First-principles data

When a free-standing (001) slab of monoclinic (P21/c) HfO2 with 6 cation layers (1×2 cell, bare) is calculated with HSE06 on r2SCAN+rVV10 geometries (remark: not checked against measurements; the k-mesh can miss a band edge), the electron affinity from the bulk CBM, averaged over both surfaces is 3.16 eV.
When an isolated slab with 6 metal-atom layers built from bulk ferroelectric Pca21 Hf0.5Zr0.5O2 in the (100) orientation (polar axis c, Hf and Zr in alternate planes, with 1 HF taken up on each face per 26 Å² cell) is calculated with HSE06 on r2SCAN+rVV10 geometries (remark: not checked against measurements; sensitive to the arrangement of H; the k-mesh can miss a band edge), the electron affinity from the bulk CBM at the positive polar surface is 3.06 eV and the EA (bulk band edge, negative polar face) is 3.28 eV.
When a t-ZrO2 (001) slab in vacuum (P42/nmc, 6 cation layers) (indexed on a 3.6 × 3.6 × 5.2 Å cell, at -1.5% biaxial strain, bare) is calculated with r2SCAN+rVV10 (remark: not checked against measurements; the k-mesh can miss a band edge), the electron affinity from the bulk CBM, averaged over both surfaces is 3.45 eV.